With r2SCAN+rVV10, we obtain for tetragonal BaMgSnBi (P4/nmm, No. 129) a cell volume per atom of 33.5 Å^3/atom.
Calculations on tetragonal Hf<sub>4</sub>Ti<sub>2</sub>RhIr<sub>5</sub>Bi<sub>2</sub>Sb<sub>4</sub> (P-4m2, No. 115) with r²SCAN yield a Young's modulus of 174 GPa.
With HSE06+D3, we obtain for tetragonal AgAlGeTe<sub>4</sub> (I-4, No. 82) a formation enthalpy of -0.24 eV atom⁻¹.
With r2SCAN+rVV10, we obtain for tetragonal Hg<sub>3</sub>ZnS<sub>4</sub> (I-42m, No. 121) a computed electronic band gap of 0.36 eV.
Calculations on tetragonal ZnAl<sub>2</sub>SiAs<sub>4</sub> (I-42m, No. 121) (temperature: 300, grain: 20, mass of: Zn, mass: 27.0) with Boltzmann equation in r2SCAN, with Zn's mass set to 27 yield an average lattice thermal conductivity at 300 K (BTE, r2SCAN) with the atomic mass of one element changed of 57.37 W/(m K), a lattice thermal conductivity along the most conductive direction at 300 K (BTE, r2SCAN, atomic mass of one element changed) of 58.56 W/(m K), a lattice thermal conductivity along the least conductive direction at 300 K (BTE, r2SCAN, one element's atomic mass modified) of 56.77 W/(m K), a κ<sub>L</sub>,max/κ<sub>L</sub>,min at 300 K (r²SCAN, BTE, mass of one element modified) of 1.03, a r2SCAN BTE isotope-pure κ<sub>ph</sub> at T = 300 K, averaged over directions, with one element assigned a different mass of 57.83 W/(m K) and a mean fractional linewidth ⟨Γ/ω⟩ at T = 300 K from the phonon BTE (r2SCAN, one element assigned a different mass) of 0.40 %.
Calculations on Rb3Y2ScSe3S3 (C2/m) with HSE yield a computed electronic band gap of 2.53 eV.
With Boltzmann equation in the hybrid HSE06, we obtain for monoclinic yttrium carbodiimide (C2/m, No. 12) a coherence (tunnelling) conductivity normalised to total κ<sub>L</sub> at 300 K (HSE06 + BTE) of 3.42 %, a ratio of maximum to minimum directional lattice thermal conductivity at 300 K from the Boltzmann transport equation with HSE06 of 1.99, a smallest eigenvalue of κ<sub>lat</sub> (HSE06, phonon BTE, T = 300 K) of 6.26 W/(m K), a mean phonon Γ/ω (HSE06, 300 K) of 1.5 % and a HSE06 lattice thermal conductivity κ<sub>lat</sub> at 300 K, averaged over x, y and z of 8.62 W/(m K).
With r2SCAN+rVV10, we obtain for monoclinic GeTe<sub>2</sub>O<sub>8</sub> (C2/m, No. 12) (temperature: 300) a c-axis lattice thermal conductivity at 300 K from the Boltzmann transport equation with r2SCAN of 3.84 W/(m K).
With r²SCAN, we obtain for SnBi4As3 (R3m) an rms Fermi velocity of 6.13 10⁵ m/s.
Calculations on the (101) surface plane of orthorhombic Cs<sub>2</sub>CdGeSe<sub>4</sub> (Pca2<sub>1</sub>, No. 29) with r2SCAN+rVV10 yield a γ<sub>surf</sub> of 0.38 J m⁻².
Calculations on the (001) surface of SrLaMnNbO6 (Pc) with r2SCAN+U yield a γ<sub>surf</sub> of 1.18 J m⁻².
With r2SCAN+rVV10, we obtain for the (20-1) surface plane of monoclinic Sb<sub>4</sub>TeSe<sub>5</sub> (P2<sub>1</sub>/m, No. 11) a γ<sub>surf</sub> of 0.27 J m⁻².
With r²SCAN, we obtain for orthorhombic YGe<sub>2</sub> (Cmcm, No. 63) a shear elastic modulus of 50 GPa and a Young's modulus of 124 GPa.
Calculations on rhombohedral germanium telluride (temperature: 300) with Boltzmann equation in r2SCAN+rVV10 yield an average κ<sub>L</sub> at 300 K (BTE, r2SCAN) of 3.88 W/(m K), a worst-direction phonon thermal conductivity k<sub>ph</sub> at 300 K (Boltzmann transport, r2SCAN) of 2.74 W/(m K), a ratio of κ<sub>L</sub> in the most conductive direction to that in the least conductive at 300 K (Boltzmann transport, r²SCAN) of 1.62, a mean ratio of phonon line width to phonon frequency at 300 K (DFT-BTE, r2SCAN) of 1.60 % and a r2SCAN BTE coherent share of κ<sub>lat</sub> at 300 K of 2.00 %. Experiment gives GeTe (R3m) a thermal conductivity of 8 W/(m K) (300 K).
With r²SCAN, we obtain for the (0001) surface plane of rhombohedral Sc<sub>2</sub>MgIr<sub>2</sub>Sb<sub>2</sub> (R-3m, No. 166) a γ<sub>surf</sub> of 0.85 J m⁻².
With r²SCAN, we obtain for Li4Ag3Se (Cmcm) a B<sub>0</sub> of 46 GPa.
With r²SCAN, we obtain for cubic Co<sub>7</sub>Ge (Fm-3m, No. 225) a maximum local magnetic moment of 1.89 μ_B, a magnetization of 1.54 T, a spin polarization ratio at the Fermi energy (absolute value) of 46 % and an energy of the lowest non-ferromagnetic order relative to the ferromagnetic state of 100 meV per magnetic atom.
Calculations on the (10-10) surface plane of hexagonal RbAg<sub>3</sub>Au<sub>2</sub> (P6/mmm, No. 191) with r²SCAN yield a γ<sub>surf</sub> of 0.66 J m⁻².
Calculations on the (010) surface plane of orthorhombic Ga<sub>2</sub>SbAs (Pmn2<sub>1</sub>, No. 31) with r2SCAN+rVV10 yield an ionisation energy of 4.71 eV.
Calculations on monoclinic PbHf<sub>3</sub>O<sub>8</sub> (P2, No. 3) with HSE yield a formation enthalpy of -2.88 eV atom⁻¹.
Calculations on tetragonal copper(III) oxide (I-4m2, No. 119) with HSE yield a computed direct band gap of 1.29 eV.
Calculations on Y3GeSe2 (Immm) with r²SCAN yield a formation enthalpy of -1.82 eV atom⁻¹.
With HSE, we obtain for Bi2Zn3O6 (I-43m) a net spin moment of 0.00 μ_B/atom.
With HSE, we obtain for Na2PO3 (C2/m) a computed direct band gap of 6.75 eV.